With r2SCAN, we obtain for orthorhombic Ba$_2$MgInZn$_2$Ga$_4$ (space group C222, orthorhombic) (-1.5% biaxial strain in the (001) plane) a cell volume per atom of 23.2 Å³/atom.

With PET-OMat-S (machine-learned potential), we obtain for cubic MnFe$_2$In (space group Fm-3m, cubic) (remark: not the ground state) a cell volume per atom of 12.7 Å³/atom.

With rMS-RPBEl, we obtain for alpha-cadmium sulfate a theoretical electronic band gap of 3.82 eV.

With HSE06, we obtain for Lu2SnN (space group R-3m) (remark: doubtful: it includes the strain energy of another functional's geometry) a heat of formation of -1.21 eV/atom.

Calculations on tetragonal YGaO$_2$Se (space group P4mm, tetragonal) with GW (G₀W₀@r2SCAN) yield a theoretical electronic band gap of 2.91 eV.

With HSE06, we obtain for Mg3CdSe4 (space group P-43m) (remark: doubtful: it includes the strain energy of another functional's geometry) a ΔH$_{mix}$ relative to MgSe (F-43m) and CdSe (F-43m) of 0.601 meV/atom.

With PBEsol, we obtain for tetragonal ordered Mg$_{0.25}$Cd$_{0.25}$Zn$_{0.5}$ (space group I-4m2, tetragonal) a direction-averaged ρλ of 7.919 10⁻¹⁶ Ω m², an in-plane ρλ product of 7.885 10⁻¹⁶ Ω m², a ρ × λ parallel to the c axis of 7.987 10⁻¹⁶ Ω m², a Poisson's ratio ν$_H$ in the Hill approximation of 0.417, a longitudinal wave velocity of the polycrystalline aggregate of 3.450 km/s and an isotropic aggregate V$_S$ of 1.302 km/s.

With HSE12s, we obtain for cubic Cu$_7$Ge (space group Fm-3m, cubic) a cell volume per atom of 12.4 Å³/atom.